Computed values

compound	space group	system	theory	remark	net spin moment [μ_B/atom]	expt.
V2Sn3S7Se3	No. 156	-	rVV10	-	0.14	-
MnHgSeTe	No. 156	-	hybrid DFT (HSE06)	not the ground state	1.25	-
CoNi3In4	Im-3m	-	HSE12	-	0.22	-
NbAl2Mn3	No. 123	on the lattice of HfAl2Mn3	rMS-RPBEl	-	1.35	-
Ta3Ti2CN4	P3m1	-	DFT-LDA	-	0.00	-
FeTl3	No. 136	-	BEEF-vdW	-	0.62	-
B20 CrGe	P213	-	DFT (PBEsol)	-	0.37	-
Li3UO4	No. 139	+2% uniaxial strain along [100]	DFT (r2SCAN)	-	0.12	-
Co2AuIn	P4/mmm	-	LDA (VWN)	-	0.48	-
FeBr4	No. 65	-	DFT-LDA	-	0.00	-
L12-ordered CrPt3	-	-0.75% biaxial strain in the (001) plane	hybrid DFT (HSE06)	-	0.72	unstrained CrPt3 (Cu3Au type, Pm-3m): saturation moment per atom 0.545 μB (0 K, ordered state)
Sr2MnO3	No. 71	-	DFT (r2SCAN)	-	0.58	-
Mg3Mn3Se4Te2	P3m1	-	DFT (PBEsol)	not the ground state	1.23	-
MnSe2	No. 164	on the lattice of MnS2	LAK	-	1.01	MnSe2 (P-3m1): saturation moment per atom 1.3 μB (monolayer, film, approximate, MBE-grown on GaSe-seeded GaAs)
Ag2TiInO4	No. 12	-	hybrid DFT (HSE06)	not the ground state	0.00	-
Cu2CoSnS4	No. 121	-	AM05	not the ground state	0.36	-
YMn2SiP	I4mm	-	TM	-	0.77	-
YFe2GeSi	No. 107	-	DFT (PBEsol)	-	0.07	-
MnFe3Al6	No. 38	-	DFT (PBEsol)	-	0.20	-
MnAl	No. 123	-	mBEEF	-	1.67	-
MnCo2Pt	No. 123	-	DFT (PBEsol)	-	0.69	-
BaNi	No. 194	on the lattice of BaPt	DFT (PBEsol)	-	0.00	-
NiPd2Zn	Fm-3m	on the lattice of NiAu2Zn	DFT (PBEsol)	-	0.15	-
Sn2MnTe4	No. 12	-	DFT (PBEsol)	-	0.51	-